crystal, space group, theory, colour CIELAB (L*), colour CIELAB (a*), colour CIELAB (b*), colour CIELAB (C*)
Hf6RhBi2 intermetallic, "P-62m, #189", r²SCAN, 78, 0.00, 4, 4